Within HISS, the (11-20) surface of Ag6Cu [R-3m] (5.7 Å film) (remark: doubtful: it includes the strain energy of another functional's geometry) is found to have a specific surface energy of 0.98 J/m^2.
A neutral Pt-on-Rh antisite in Mo2RhPt [P4/mmm] (32-atom cell) was studied in r2SCAN+rVV10+SOC, where its average DOS within approximately ±0.4 eV of the Fermi level equals 0.695 states/eV per atom.
A (001)-oriented surface of FeSbTe [P21/c] (d_slab = 17.6 Å) was studied in PET-OMat-S (machine-learned potential), where its specific surface energy equals 0.70 J/m^2.
A tantalum-for-zirconium substitution (Ta_Zr) (12-fold site) in zirconium telluride (Zr5Te4) [I4/m] (Ta doping level: 10%) was studied in DFT (PBEsol), where its average DOS within approximately ±0.4 eV of the Fermi level equals 0.542 states/eV per atom.
A (100)-oriented surface of FePd3 intermetallic [I4/mmm] (d_slab = 7.7 Å) was studied in DFT (PBEsol), where its average DOS within approximately ±0.2 eV of the Fermi level equals 0.870 states/eV per atom, its degree of spin polarisation around E_F equals -50.69 % and its largest atomic spin magnetic moment equals 3.353 μB.
NaHg5S6 [P1] (close pair) was studied in hybrid DFT (HSE06), where its theoretical max. energy gap near E_F equals 1.317 eV and its theoretical energy gap between occupied and unoccupied states equals 0.358 eV.
Within SevenNet-0 (machine-learned potential), Al2Ga3NP4 [Cm] (remark: without LO-TO splitting) is found to have a highest phonon wavenumber at q = 0 (without LO–TO splitting) of 489 cm^-1.
Within r2SCAN+SOC, a (010)-oriented surface of strontium nickel germanide (Sr2NiGe2) [C2/m] (d_slab = 4.3 Å) is found to have an average DOS within approximately ±0.2 eV of the Fermi level of 0.703 states/eV per atom.